Crystal; Space group; System; Method; Remark; Result
SrMg2Sb2O8; R-3; +2.25% biaxial strain in the (0001) plane, other dimensions held; DFT-PBEsol; -; calculated bandgap 1.61 eV
Ba3NiO4; R-3c; -; GAM; -; maximum spin magnetic moment on a single atom 1.268 μB
Li2MgZnN2; R3m, #160; -; RPA@r²SCAN; doubtful: it includes the strain energy of another functional's geometry; formation energy from the elements -0.59 eV/atom
YAgCuPb; F-43m, #216; -; vdW-DF3-opt1; without LO-TO splitting; highest phonon wavenumber at q = 0 (without LO–TO splitting) 152 cm⁻¹
TlSr2BiO5; Immm, #71; -; LMBJ; -; electron band mass 1.54 mₑ
GdCoGa2; Cmmm, #65; -; optPBE-vdW; -; "average DOS within approximately ±0.2 eV of the Fermi level 0.770 states/eV per atom; spin polarization near E_F 0.54 %; maximum spin magnetic moment on a single atom 6.780 μB"
Sn2Pb2HgSe5; Cm, #8; -; DFT (LDA); doubtful: it includes the strain energy of another functional's geometry; formation energy from the elements -0.46 eV/atom
SeS; P1; at 3 GPa; HSE06+D3; -; "distance from Se to its farthest first-shell neighbor 2.363 Å; volume strain ε_V -20.39 %"